| formula | system | functional | remark | result |
|---|---|---|---|---|
| amorphous HfO2 with 6.7 OH per nm² | W atom (in Cl5W; bonded to 5 Cl, and to O of the surface) of reacted WCl6 (split into Cl5W (on Hf and O) and Cl (on Hf)), coverage 0.84 per nm² | r²SCAN ΔSCF on r²SCAN+rVV10 geometries | not checked against measurements; one small patch, and a learned potential made the glass; other products may be lower; less sure, as electrons probably drifted into a level that the hole pulls down; less sure for a transition metal in a compound | core-level W 4f7/2 binding-energy shift (relative to W bonded to 6 Cl in gaseous WCl6) -2.38 eV; final-state (screening) part of the W 4f7/2 shift (relative to W bonded to 6 Cl in gaseous WCl6) -1.10 eV |
| Ir(111) (clean surface) | W atom (in Cl4W; bonded to 4 Cl, and to 2 Ir of the surface) of the adsorbed product of the step WCl5 → WCl4* + Cl*, 0.98 nm⁻² coverage | r²SCAN ΔSCF on r²SCAN+rVV10 geometries | not checked against measurements; the product may have lower forms; about the mean of a spin-split line; less sure for a transition metal in a compound | core-level W 4f7/2 binding-energy shift (relative to W bonded to 6 F in gaseous WF6, after adding the adsorbate-free surface's work function) -7.87 eV; initial-state part of the W 4f7/2 shift (relative to W bonded to 6 F in gaseous WF6, after adding the adsorbate-free surface's work function) -3.56 eV; final-state (screening) part of the W 4f7/2 shift (relative to W bonded to 6 F in gaseous WF6, after adding the adsorbate-free surface's work function) -4.31 eV |